DFT results

Q: What does mBEEF give for AsRbS3 (space group Immm, No. 71) (in the unit cell of CsAsS3)?
A: The m_h* (harmonic average over directions) is 1.592 m₀.

Task: estimate the mBJ result for double perovskite Ba2YSbO6 (space group Fm-3m) (+6.75% shear strain between [110] and [001]) (remark: doubtful).
Answer: m_h* (harmonic average over directions) 1.814 m₀

Q: What does GLLB-SC give for CdPbSe2 (space group Pmc21, No. 26)?
A: The m_h* (harmonic average over directions) is 0.663 m₀.

Task: estimate the PBEsol result for HfMo2O10Ti (space group P-1, No. 2) (remark: doubtful).
Answer: m_h* (harmonic average over directions) 0.641 m₀

Q: What does PBEsol give for Cs4CuRbSb2 (space group R-3m, No. 166) (-1% [1-100] uniaxial strain) (remark: doubtful)?
A: The m_h* (harmonic average over directions) is 0.827 m₀.

Task: estimate the r2SCAN+rVV10 result for CF2Sc2 (space group P-3m1, No. 164) (remark: doubtful).
Answer: m_h* (harmonic average over directions) 1.072 m₀, single-crystal elastic constant C33 60.05 GPa, VRH Poisson's ratio 0.210 and isotropic aggregate V_P 6.752 km/s

Q: What does MS1 give for La2S9ScY3 (space group P3m1, No. 156)?
A: The m_h* (harmonic average over directions) is 0.656 m₀.

Task: estimate the PBEsol result for Cu2Se3Si (space group P21/c, No. 14) ((001)-plane biaxial strain: +0.75%).
Answer: m_h* (harmonic average over directions) 1.105 m₀, total energy per atom referenced to zero strain 0.581 meV per atom and mean biaxial stress (tension positive) 0.642 GPa

Task: estimate the MS1 result for CsF6Fe (space group R-3, No. 148).
Answer: m_h* (harmonic average over directions) 6.049 m₀ and highest spin moment of any atom 2.364 μ_B

Task: estimate the mBEEF result for CdCl6Ge (space group R-3, No. 148) (remark: doubtful).
Answer: m_h* (harmonic average over directions) 2.377 m₀

Q: What does PBEsol give for monoclinic CaGe2O5?
A: The m_h* (harmonic average over directions) is 2.582 m₀.

Task: estimate the r2SCAN result for AlGaIn2O6 (space group Cm, No. 8) ((010)-plane biaxial strain: -0.5%) (remark: doubtful).
Answer: m_h* (harmonic average over directions) 2.029 m₀

Task: estimate the PBEsol result for Ba2O5Sc2 (space group P4/mmm, No. 123) (remark: doubtful).
Answer: m_h* (harmonic average over directions) 1.163 m₀

Q: What does LDA give for Mg2CdZnS4 (space group P3m1) (-1.2% biaxial strain in the (0001) plane)?
A: The m_h* (harmonic average over directions) is 0.594 m₀.

Task: estimate the rev-vdW-DF2 result for PtS6SnTi (space group Cm, No. 8).
Answer: m_h* (harmonic average over directions) 0.698 m₀

Q: What does TASK give for WMoAs2Br2 (space group P3m1) (+1% biaxial strain in the (0001) plane)?
A: The m_h* (harmonic average over directions) is 8.202 m₀.